{"formula": "tetragonal TiTaN2", "sg": "I4_1/amd", "xc": "PBEsol on rescaled r2SCAN geometries", "E_f [eV/atom]": -1.53}